Computed values

Q: What does PBEsol give for AlB2-type manganese diboride (under +3.38% shear between [1$\bar{1}$00] and [0001])?
A: The density of states within about 0.4 eV of the Fermi level is 0.273 states/eV per atom, the energy relative to the unstrained cell is 4.071 meV/atom and the shear stress is 5.209 GPa.

Q: What does PBEsol give for MgCd$_{2}$Sc$_{6}$In$_{3}$ (No. 12)?
A: The density of states within about 0.4 eV of the Fermi level is 0.793 states/eV per atom, the shear modulus (Hill average) is 34.13 GPa, the Young's modulus (Hill average) is 88.48 GPa, the Poisson's ratio (Hill average) is 0.296, the longitudinal speed of sound in a polycrystal is 4.609 km/s and the transverse speed of sound in a polycrystal is 2.479 km/s.

Q: What does PBEsol give for TaNiPt (No. 12) (under 4.5 GPa)?
A: The density of states within about 0.4 eV of the Fermi level is 0.513 states/eV per atom.

Q: What does OFR2 give for Cu6ZnO8 (Fm-3m) (-0.5% uniaxial strain along [111])?
A: The density of states within about 0.4 eV of the Fermi level is 0.464 states/eV per atom.

Q: What does r2SCAN+D3(BJ) give for C10H6Br2AgI4N2 (P-1) (at 1 GPa) (remark: doubtful: the average over energy may be far from the value at the Fermi level itself, and can even change the other way)?
A: The density of states within about 0.4 eV of the Fermi level is 0.115 states/eV per atom.

Q: What does r2SCAN give for W$_{2}$MnPtNi$_{2}$ (No. 99) ((100) in-plane biaxial strain of +0.8%)?
A: The density of states within about 0.4 eV of the Fermi level is 0.770 states/eV per atom and the largest spin moment on one atom is 3.453 μB.

Task: estimate the r2SCAN result for HfMn$_{2}$Ga$_{5}$ (No. 139) (collinear AFM, moments changing sign from one (101) plane to the next).
Answer: density of states within about 0.4 eV of the Fermi level 0.588 states/eV per atom, largest spin moment on one atom 3.542 μB and energy relative to the ferromagnetic start 278.4 meV per Mn atom

Task: estimate the r2SCAN result for Sc$_{3}$Zn$_{4}$Si$_{4}$ (No. 71) (uniaxial strain ∥ [010]: -1.2%).
Answer: density of states within about 0.4 eV of the Fermi level 0.420 states/eV per atom, energy relative to the unstrained cell 1.066 meV/atom and uniaxial stress, positive in tension -1.551 GPa